Simulation summary

When Ti2TaN3 (P63/mmc) is calculated with r2SCAN, the net magnetization is 0.00 μ_B/atom.
When CeZrC2 (R-3m) is calculated with r2SCAN, the net magnetization is 0.00 μ_B/atom.